Simulation summary

[r2SCAN+rVV10 with HSE06 band edges] monolayer CdI2 stacked on monolayer PtSe2: electron barrier from the lower sheet into the upper = 0.515 eV
[r2SCAN+rVV10] film of GaN(11-20) (P6_3mc) on C(100) (Fd-3m): work of separation = 4.51 J/m², shortest distance across = 1.30 Å, interface dipole = -2.71 eV
[r2SCAN+rVV10 with HSE06 band edges] Cu2SiS3(010) (Cc) covered by Lu2O3(110) (Ia-3): valence offset (film less substrate) = -3.02 eV, conduction offset (film less substrate) = 0.19 eV
[r2SCAN+rVV10 with HSE06 band edges] CuGaTe2(110) (I-42d) covered by ZnTe(110) (F-43m) (remark: this method missed its lab check): conduction offset (film less substrate) = 0.43 eV